Within r2SCAN+rVV10, Pd3Hg5Te (P-4m2, tetragonal) is found to have a D_calc of 12.11 g/cm³, a cohesive energy E_c of 2.36 eV per atom and a Fermi-level density of states of 0.27 per eV per atom.